DFT results

Q: What does GGA-PBEsol give for a (100)-oriented InCu2Rh surface in I-4m2, #119 (film 5.8 angstroms in thickness)?
A: The electronic DOS in a window of about ±0.2 eV centered on the Fermi energy is 0.379 states/eV per atom.

Task: estimate the r²SCAN result for indium replacing tin (InSn) (site 1 of 2) in MgGeSn2O6 in R3, #146 (substituted fraction x = 1/8).
Answer: cell parameter a 5.402 Å, unit cell dimension c 14.42 Å, mean dopant–neighbour distance over the 6 closest atoms 2.196 Å and per-atom volume change ΔV/V0 -0.872 %

Task: estimate the LDA result for a (11-20)-oriented InYSe2 surface in R3m, #160 (film 8.1 angstroms in thickness).
Answer: conduction band minimum below the vacuum level 3.4 eV

Q: What does GGA-PBEsol give for a (010)-oriented CaKBrI2 surface in P2_1/m, #11 (film 9.1 angstroms in thickness)?
A: The surface energy σ is 0.2 J/m2.

Q: What does HSE06 give for a (10-10)-oriented ZnNi3Sc2 surface in P6_3/mmc, #194 (film 4.3 angstroms in thickness) (remark: doubtful: it includes the strain energy of another functional's geometry)?
A: The surface energy σ is 1.6 J/m2.

Task: estimate the EAM (force field) result for Ni4Co4Fe in I4/mmm, #139 (remark: without LO-TO splitting).
Answer: highest optical phonon frequency at Γ 275 cm^-1

Task: estimate the GGA-PBEsol result for neutral magnesium on the palladium site (MgPd) (site 3 of 4) in InPd9Mg2 in P4/mmm, #123 (pure-element reservoirs, 24-atom supercell).
Answer: defect formation energy -0.8 eV

Task: estimate the GGA-PBEsol result for the (001) surface of AgFeO2 in C2/c (5.0 Å film).
Answer: WF 4.6 eV

Q: What does r²SCAN give for Si substituting for Ga (site 4 of 4) in InGa4Al3As8 in Pm (1 in 16)?
A: The cell parameter a is 7.025 Å, the unit-cell edge length b is 4.058 Å, the unit cell dimension c is 13.43 Å, the mean dopant–neighbour distance over the 4 closest atoms is 2.419 Å and the per-atom volume change ΔV/V0 is 0.390 %.

Q: What does rev-vdW-DF2 give for Hf4C2SiGe in P-6m2, #187 (remark: doubtful: it includes the strain energy of another functional's geometry)?
A: The E_f is -0.9 eV/atom.

Task: estimate the HSE06 result for the (100) surface of BaAu2SnSb in I-4m2 (4.7 Å film).
Answer: WF 3.5 eV

Q: What does HSE06 give for a (110)-oriented MoW2Nb3 surface in P4mm, #99 (film 6.8 angstroms in thickness)?
A: The calculated E_gap is 0.0 eV.

Task: estimate the PET-OMat-S (machine-learned potential) result for Fe5Cr4 in I4/mmm, #139.
Answer: lowest Γ-point phonon frequency excluding acoustic modes (imaginary reported as negative) 139.4 cm^-1

Task: estimate the GGA-PBEsol result for niobium replacing silicon (NbSi) in Lu2Si2O7 in C2/m, #12 (substituted fraction x = 1/6).
Answer: net spin magnetic moment per cell 1 μ_B

Q: What does r²SCAN+rVV10 give for copper replacing cobalt (CuCo) in CoFe2 in P-6m2, #187 (substituted fraction x = 1/18)?
A: The electronic DOS in a window of about ±0.4 eV centered on the Fermi energy is 0.995 states/eV per atom, the spin polarization around the Fermi energy is -72.65 %, the net spin magnetic moment per cell is 127.9 μ_B and the largest local spin magnetic moment μ_spin is 2.807 μ_B.

Task: estimate the r²SCAN+SOC result for a (110)-oriented Mo2TaTi surface in P4mm, #99 (film 6.7 angstroms in thickness) (remark: doubtful: it includes the strain energy of another functional's geometry).
Answer: surface energy σ 2.7 J/m2

Q: What does r²SCAN give for Sc6P2As3Sb in C2/m, #12?
A: The mean separation ⟨d⟩ between scandium and its 6 closest neighbors is 2.749 Å.

Task: estimate the GGA-PBEsol result for the (10-10) surface of Rh3Sn in P63/mmc (14.5 Å film).
Answer: surface energy σ 1.6 J/m2

Task: estimate the r²SCAN+SOC result for a neutral vacant tungsten site (VW) (site 2 of 2) in W3ZrHf2C6 in C2/m, #12 (pure-element reservoirs, 24-atom supercell) (remark: doubtful: it includes the strain energy of another functional's geometry).
Answer: defect formation energy 3.5 eV

Q: What does HSE06 give for manganese replacing niobium (MnNb) (site 1 of 2) in Ni5Nb3Sb5 in C2, #5 (substituted fraction x = 1/6) (remark: doubtful: the moment doesn't fit the electron count, so bands are partly filled on this k-mesh)?
A: The calculated energy gap between occupied and unoccupied states is 0.000 eV, the net spin magnetic moment per cell is 3 μ_B and the largest local spin magnetic moment μ_spin is 4.169 μ_B.

Q: What does r²SCAN give for neutral silver on the gold site (AgAu) in ZnAgAu4Mg2 in P4/mmm, #123 (pure-element reservoirs, 32-atom supercell)?
A: The defect formation energy is 0.4 eV.

Q: What does HSE06 give for GaPd8Ge2 in Immm, #71 (remark: doubtful: it includes the strain energy of another functional's geometry)?
A: The E_f is -0.6 eV/atom.

Q: What does r²SCAN+D3(BJ)-ATM give for a neutral strontium interstitial (Sr(i)) in Al2Cu4HfSr in P-6m2, #187 (pure-element reservoirs, 32-atom supercell)?
A: The defect formation energy is 2.2 eV.

Task: estimate the GGA-PBEsol result for a (100)-oriented Al4RhRu3 surface in I4/mmm, #139 (film 4.2 angstroms in thickness).
Answer: electronic DOS in a window of about ±0.2 eV centered on the Fermi energy 1.321 states/eV per atom

Q: What does r²SCAN give for lutetium replacing gadolinium (LuGd) in GdCa2O3 in C2/m, #12 (substituted fraction x = 1/4)?
A: The electronic DOS in a window of about ±0.4 eV centered on the Fermi energy is 0.182 states/eV per atom, the spin polarization around the Fermi energy is -4.18 %, the net spin magnetic moment per cell is 7.259 μ_B and the largest local spin magnetic moment μ_spin is 7.048 μ_B.

Task: estimate the r²SCAN result for Au5Y in F-43m, #216.
Answer: electronic DOS in a window of about ±0.4 eV centered on the Fermi energy 0.470 states/eV per atom

Q: What does HSE06 give for a neutral vacant hafnium site (VHf) in Al4HfSc in F-43m, #216 (pure-element reservoirs, 48-atom supercell) (remark: doubtful: it includes the strain energy of another functional's geometry)?
A: The defect formation energy is 2.5 eV.

Q: What does r²SCAN+D3(BJ) give for AuF2 in Cmce, #64?
A: The cell parameter a is 5.948 Å, the unit-cell edge length b is 5.888 Å, the unit cell dimension c is 5.201 Å, the volumetric mass density is 8.566 g/cm³, the ⟨dNN⟩ is 2.088 Å and the mean layer spacing is 2.944 Å.

Task: estimate the LC-ωPBE result for SnCd2Ag4GeS8 in Pm, #6.
Answer: calculated E_gap 6.6 eV

Task: estimate the LDA result for Cu2GeS3 in Imm2, #44.
Answer: electronic DOS in a window of about ±0.4 eV centered on the Fermi energy 0.124 states/eV per atom

Q: What does HSE06 give for NiPt5Fe4 in P4/mmm, #123?
A: The electronic DOS in a window of about ±0.4 eV centered on the Fermi energy is 0.415 states/eV per atom, the spin polarization around the Fermi energy is -49.42 % and the largest local spin magnetic moment μ_spin is 3.530 μ_B.

Q: What does GGA-PBEsol give for Zn2SnCs2Te4 in C2/m, #12?
A: The volume is 35 Å³/atom.